DFT results

## InGaZnO4 (R3m), [0001] axis strained uniaxially by -3.6%
BLYP results
directional harmonic mean hole mass ⟨1/mh*⟩⁻¹: 1.964 m₀
E_strain: 8.016 meV atom⁻¹
uniaxial stress (tension positive): -5.497 GPa